DFT results

Compound & Space group & Functional & Density of electronic states g(E) within roughly 0.4 eV on either side of the Fermi level [states/eV per atom] \\
\hline
C10H6Cl2AuI4N2 & #2 & vdW-DF2 & 0.112 \\